First-principles data

When LaMgGeH in #187 (temperature: 300) is calculated with self-consistent phonons (a learned potential corrected by r2SCAN, on DFT's structure as the potential relaxed it when warm), the minimum static SCPH frequency in the supercell at room temperature with a machine-learned potential corrected to r2SCAN is 52 cm^-1, the SCPH static frequency of the lowest cell-doubling phonon at room temperature with an r2SCAN-corrected MLIP is 75 cm^-1, the static frequency of the lowest Γ-point optical phonon at room temperature from SCPH with an r2SCAN-corrected potential is 77 cm^-1, the lowest optical phonon frequency at q = 0 in the static limit, if the mode is polar, at room temperature from SCPH with a machine-learned potential corrected to r2SCAN is 77 cm^-1, the degree of anharmonicity at room temperature (SCPH, machine-learned potential corrected to r2SCAN) is 0.26 and the volume at room temperature from SCPH with an r2SCAN-corrected machine-learned potential is 19.26 Å^3/atom.
We ran r2SCAN meta-GGA on NaN5 (sodium pentazolate) in #38 and found that its mean atomic volume is 14 Å^3/atom.